Computed values

| formula | symmetry | system | functional | remark | result |
|---|---|---|---|---|---|
| Y2Sc4P2As3Sb | Cm | - | DFT-HSE06 | - | volume per atom 22.0 Å3/atom |
| CoCu3 | C2/m | (010) surface, 4.9 Å film | DFT-r2SCAN | doubtful | spin polarisation near the Fermi level -16.60 % |
| cubic Fe11Si5 | Pm-3m | vanadium replacing Si (site 1 of 3), with 10% vanadium | DFT-PBEsol | - | D(E) averaged from about 0.4 eV below to about 0.4 eV above E_F 0.782 states/eV per atom; spin polarisation near the Fermi level 36.95 %; total magnetic moment per cell 25.26 Bohr magnetons; largest single-site spin moment (m_max) 2.559 Bohr magnetons |
| Al2Cu | - | (010) surface slab, approx. thickness: 8 Å, orientation: {110} (parent cubic basis), substitution: Ni for outermost Cu | rev-vdW-DF2 | - | theoretical band-gap energy 0.00 eV |
| tetragonal YScCr2O8 (100) surface | I-4m2 | 10.4 Å thick film | DFT-r2SCAN | - | D(E) averaged from about 0.2 eV below to about 0.2 eV above E_F 0.260 states/eV per atom; spin polarisation near the Fermi level 100 %; largest single-site spin moment (m_max) 1.415 Bohr magnetons |
| monoclinic ordered Sn0.5Ge0.5SSe | P2_1/m | 2D form, 3 layers thick | rev-vdW-DF2 | - | hole effective mass m_h* harmonically averaged over directions 0.423 mₑ |
| tetragonal CsK2RhO2 | I4/mmm | neutral K-on-Cs antisite defect, vs. pure elements, 30 atoms/cell | DFT-PBEsol | - | formation energy E_f 0.12 eV |
| rhombohedral SnSe2 (tin diselenide) | R-3m | 2D form, 3 layers thick | DFT (LDA) | - | ionization potential (IP) 6.22 eV |
| Zr4AuC2As | P-6m2 | Mo substituting for Zr (site 2 of 2), 1 in 16 | DFT-r2SCAN | - | a-axis lattice constant 3.405 Å; c 13.18 Å; avg. dopant–NN distance (3 neighbors) 2.155 Å; relative change in volume per atom -1.260 % |
| La2Pt3InSi4 | C222 | - | DFT-HSE06 | - | D(E) averaged from about 0.4 eV below to about 0.4 eV above E_F 0.255 states/eV per atom |
| tetragonal PdCrO4 (110) surface | I4_1md | 4.5 Å thick film | DFT-PBEsol | - | magnetic moment 0.00 μB per atom |
| rhombohedral BaMgAgGa | R3m | - | DFT-r2SCAN | - | D(E) averaged from about 0.4 eV below to about 0.4 eV above E_F 0.584 states/eV per atom |
| triclinic ordered MgAl0.5Ga1.5S2Se2 | P1 | - | PET-OMAD-S (machine-learned potential) | - | v_t (polycrystal) 2.319 km s⁻¹; Debye characteristic temperature from elastic data 269.1 K |
| In10Sn4Bi | I4/m | - | DFT-PBEsol | - | theoretical band-gap energy 0.00 eV |
| cubic Y6In2O | Fm-3m | - | DFT-HSE06 | - | D(E) averaged from about 0.4 eV below to about 0.4 eV above E_F 0.754 states/eV per atom |
| tetragonal BaNi4Au8 | I4/mmm | neutral interstitial B atom, vs. pure elements, 26 atoms/cell | DFT-r2SCAN | - | formation energy E_f 0.80 eV |
| rock-salt yttrium antimonide (001) surface | - | 12.2 Å thick film | DFT-HSE06 | doubtful: it includes the strain energy of another functional's geometry | γ_surf 0.57 J/m2 |
| tetragonal V4Mo5 (110) surface | I4/mmm | 19.4 Å thick film | DFT-HSE06 | doubtful: it includes the strain energy of another functional's geometry | γ_surf 2.99 J/m2 |
| AgHg2GaSe4 | I-42m | neutral Hg vacancy, 32-atom cell, from the pure elements | DFT-r2SCAN | doubtful | formation energy E_f 1.88 eV |
| CsCu4S3 | P4/mmm | - | DFT-r2SCAN | - | D(E) averaged from about 0.4 eV below to about 0.4 eV above E_F 0.508 states/eV per atom |
| monoclinic ordered Ga0.5Al0.5As0.25Sb0.75 | Cm | neutral Al-on-Ga antisite defect (site 4 of 4), 48 atoms per supercell | DFT-r2SCAN | - | mean radial shift ⟨Δr⟩ of the defect's first neighbours (negative if inward) 0.012 Å; largest displacement magnitude among host-lattice atoms 0.016 Å |
| tetragonal W3RuIr2 (101) surface | P4/mmm | 5.4 Å thick film | TM | - | D(E) averaged from about 0.2 eV below to about 0.2 eV above E_F 0.829 states/eV per atom |
| fcc silver (311) surface | - | 12.2 Å thick film | DFT-r2SCAN | - | mean NN distance 2.846 Å; z_max − z_min of the slab's atomic positions 10.91 Å; separation of the closest pair of atoms 2.817 Å |
| CrSbS3 | Pnma | Br substituting for S (next to 2 Cr and 1 Sb), 1 in 24 | DFT-PBEsol | - | substitutional energy 0.29 eV |